{"compound": "triclinic Ba2Sn8Bi", "space_group": "P-1", "method": "r2SCAN", "electronic DOS at the Fermi energy [per eV per atom]": 0.41}
{"compound": "monoclinic SnSbP", "space_group": "Cm", "method": "r2SCAN+rVV10", "electronic DOS at the Fermi energy [per eV per atom]": 0.20}